Calculated properties

At the SG4 level, a (001)-oriented surface of Sc₃Au₂Ga₄ (C2/m) (14.6-Å-thick slab) shows a D(E) averaged from about 0.2 eV below to about 0.2 eV above E_F of 0.494 states/eV per atom. At the PBEsol level, the (100) surface of Al4Si (I4/m) (12.5 Å film) shows a D(E) averaged from about 0.2 eV below to about 0.2 eV above E_F of 0.402 states/eV per atom. According to r²SCAN, a film, in (101̄0) orientation, of Fe₆Co₅Ni (~10 Å slab cut parallel to the {211} planes of the cubic parent structure) has a D(E) averaged from about 0.2 eV below to about 0.2 eV above E_F of 0.553 states/eV per atom, a near-E_F spin polarization of -55.81 % and a maximum atom-resolved spin moment of 3.278 μ_B. At the r2SCAN+SOC level, the (11-20) surface of Ta4ZnGaC2 (P-6m2) (4.6 Å film) (remark: doubtful) shows a D(E) averaged from about 0.2 eV below to about 0.2 eV above E_F of 0.494 states/eV per atom. According to PBEsol, a film, in (100) orientation, of Pd₂Au₆Al (ca. 14 Å thick, in the ordered crystal's own setting, outermost Au sites occupied by Cu) has a D(E) averaged from about 0.2 eV below to about 0.2 eV above E_F of 0.334 states/eV per atom. According to PBEsol, a (112̄0)-oriented surface of Sr₂AuAl (R3m) (4.5-Å-thick slab) (remark: doubtful) has a D(E) averaged from about 0.2 eV below to about 0.2 eV above E_F of 0.921 states/eV per atom. At the HISS level, a (110)-oriented surface of PdAg₈ (I4/mmm) (12.1-Å-thick slab) shows a D(E) averaged from about 0.2 eV below to about 0.2 eV above E_F of 0.191 states/eV per atom. According to PBEsol, a (100)-oriented surface of Ag₈Sn₃ (C2/m) (9.1-Å-thick slab) (remark: doubtful) has a D(E) averaged from about 0.2 eV below to about 0.2 eV above E_F of 0.379 states/eV per atom.